r2SCAN gives monoclinic KLiN2H4S2O6 [#4] an energy of formation of -1.24 eV per atom.

HSE06 predicts that tetragonal Ag6CrSiO8 [#141] has a calculated least direct gap of 0.68 eV, a calculated band gap with spin-orbit coupling of 0.67 eV and a calculated least direct gap with spin-orbit coupling of 0.67 eV.